First-principles data

Ge11Si in P3m1, neutral Ge vacancy (site 6 of 11), 48-atom cell, Si-rich; r²SCAN (remark: doubtful: it includes the strain energy of another functional's geometry); formation energy E<sub>f</sub> 3.50 eV
IrCo3Si4 in R3, neutral Co-on-Ir antisite, 32-atom cell, from the pure elements; AM05 (remark: doubtful: it includes the strain energy of another functional's geometry); formation energy E<sub>f</sub> -0.16 eV
monoclinic BiSb<sub>3</sub>Te<sub>6</sub> in #8, neutral Te vacancy (site 4 of 6), 30-atom cell, chemical potentials of the pure elements; r²SCAN+rVV10 (remark: doubtful: it includes the strain energy of another functional's geometry); formation energy E<sub>f</sub> 1.44 eV
TiO2-II in Pbcn, neutral Ti vacancy, 24-atom cell, O-rich; r²SCAN; formation energy E<sub>f</sub> 5.94 eV
beta-Ge3N4 in P63/m, neutral N vacancy (site 1 of 2), 42-atom cell, Ge-rich; PET-OMat-S (machine-learned potential); formation energy E<sub>f</sub> 2.13 eV
MgZn7O8 in Pm, neutral O vacancy (site 3 of 8), 32-atom cell, from the pure elements; r²SCAN; formation energy E<sub>f</sub> 4.23 eV
monoclinic Hf<sub>3</sub>W<sub>3</sub>C<sub>5</sub> in #8, neutral W vacancy (site 2 of 2), 33-atom cell, chemical potentials of the pure elements; r²SCAN+SOC (remark: doubtful: it includes the strain energy of another functional's geometry); formation energy E<sub>f</sub> 2.76 eV
monoclinic Hf<sub>5</sub>ZrC<sub>6</sub> in #12, neutral C vacancy (next to 4 Hf and 2 Zr), 24-atom cell, chemical potentials of the pure elements; PBEsol; formation energy E<sub>f</sub> 1.49 eV
tetragonal La<sub>2</sub>ReO<sub>5</sub> in #85, neutral O vacancy (site 3 of 4), 32-atom cell, chemical potentials of the pure elements; MACE-MPA-0 (machine-learned potential); formation energy E<sub>f</sub> 4.51 eV
RuO2 in P42/mnm, neutral F interstitial, 24-atom cell, O-rich; PBE (remark: doubtful: it includes the strain energy of another functional's geometry); formation energy E<sub>f</sub> 2.18 eV
molybdenum ditelluride, neutral Mo vacancy in a sheet, supercell size: 36 atoms, chemical potential limit: Te-rich; PET-MAD-S 1.6 (machine-learned potential); formation energy E<sub>f</sub> 1.62 eV
rhombohedral SnGe<sub>3</sub> in #160, neutral H interstitial, supercell size: 28 atoms, chemical potential limit: Sn-rich; r²SCAN; formation energy E<sub>f</sub> 1.24 eV
indium arsenide, neutral As vacancy, supercell size: 32 atoms, chemical potential limit: As-rich; PBE; formation energy E<sub>f</sub> 2.56 eV
rhombohedral ZnIn2S4 in R3m, neutral Zn vacancy, 28-atom cell, from the pure elements; RPBE+D3 (remark: doubtful: it includes the strain energy of another functional's geometry); formation energy E<sub>f</sub> 3.87 eV
GST124, neutral Te antisite on the Sb site (site 2 of 2) in a sheet, 28-atom cell, chemical potentials of the pure elements; r²SCAN (remark: doubtful: it includes the strain energy of another functional's geometry); formation energy E<sub>f</sub> 0.98 eV
trigonal YPdAl in #157, neutral Pd vacancy (next to 3 Al and 6 Y), 27-atom cell, chemical potentials of the pure elements; PBEsol; formation energy E<sub>f</sub> 2.31 eV
triclinic gallium oxide in #2, neutral native O interstitial, supercell size: 30 atoms, chemical potential limit: Ga-rich; rVV10 (remark: doubtful: it includes the strain energy of another functional's geometry); formation energy E<sub>f</sub> 5.36 eV
rock salt yttrium bismuthide in #225, neutral H interstitial, supercell size: 32 atoms, chemical potential limit: Y-rich; PW91 (remark: doubtful: it includes the strain energy of another functional's geometry); formation energy E<sub>f</sub> 0.66 eV
triclinic Na<sub>7</sub>Al<sub>3</sub>O<sub>8</sub> in #2, neutral Na vacancy (site 7 of 7), 36-atom cell, chemical potentials of the pure elements; r²SCAN; formation energy E<sub>f</sub> 3.72 eV
In2Ga3Sb5 in C2, neutral In vacancy, 30-atom cell, from the pure elements; PET-MAD-S 1.6 (machine-learned potential); formation energy E<sub>f</sub> 2.49 eV
Nb4CN3 in Cm, neutral Nb vacancy (next to 1 C and 5 N), 24-atom cell, from the pure elements; PBE; formation energy E<sub>f</sub> 3.37 eV
MgS in P63mc, neutral Mg vacancy (site 1 of 4), 48-atom cell, Mg-rich; PBEsol; formation energy E<sub>f</sub> 6.25 eV
rhombohedral InAu<sub>2</sub>BiSb<sub>2</sub> in #160, neutral Au vacancy (8-fold site), 24-atom cell, chemical potentials of the pure elements; SevenNet-l3i5 (machine-learned potential) (remark: doubtful: it relaxed to a cell whose proportions differ from the given one's by over 8%); formation energy E<sub>f</sub> 0.42 eV
monoclinic W<sub>4</sub>SSe<sub>7</sub> in #6, neutral Se vacancy (site 5 of 7), 24-atom cell, chemical potentials of the pure elements; rev-vdW-DF2 (remark: doubtful: it includes the strain energy of another functional's geometry); formation energy E<sub>f</sub> 3.17 eV
trigonal Mg<sub>4</sub>H<sub>2</sub>O<sub>5</sub> in #164, neutral O vacancy (site 3 of 3), 44-atom cell, chemical potentials of the pure elements; LAK (remark: doubtful: it includes the strain energy of another functional's geometry); formation energy E<sub>f</sub> 7.42 eV
CoNi3Si8 in Pmmm, neutral Ni interstitial, 24-atom cell, from the pure elements; r²SCAN; formation energy E<sub>f</sub> 0.92 eV
tetragonal WMoGe<sub>2</sub>Si<sub>2</sub> in #99, neutral Ge antisite on the Si site (next to 5 Ge, 4 Mo and 1 W), 24-atom cell, chemical potentials of the pure elements; PBEsol; formation energy E<sub>f</sub> 0.50 eV
trigonal TiSn<sub>2</sub>Se<sub>6</sub> in #164, neutral Li interstitial, 36-atom cell, chemical potentials of the pure elements; r²SCAN (remark: doubtful: it includes the strain energy of another functional's geometry); formation energy E<sub>f</sub> -1.63 eV
tetragonal Pt<sub>2</sub>CuAl in #123, neutral Cu vacancy, 32-atom cell, chemical potentials of the pure elements; r²SCAN (remark: doubtful: it includes the strain energy of another functional's geometry); formation energy E<sub>f</sub> 1.36 eV
tetragonal YSc<sub>2</sub>N<sub>3</sub> in #123, neutral Y vacancy, 48-atom cell, chemical potentials of the pure elements; PET-OMat-S (machine-learned potential); formation energy E<sub>f</sub> 8.54 eV
GeSi3 in Pmm2, neutral Si vacancy (site 3 of 3), under +1% of biaxial strain in the (100) plane ({110} on the underlying cubic axes), 32-atom cell, Si-rich; RPBE (remark: doubtful: it includes the strain energy of another functional's geometry); formation energy E<sub>f</sub> 2.85 eV
scheelite-type calcium selenate, neutral O vacancy, 24-atom cell, chemical potentials of the pure elements; LDA (remark: doubtful: it includes the strain energy of another functional's geometry); formation energy E<sub>f</sub> 1.20 eV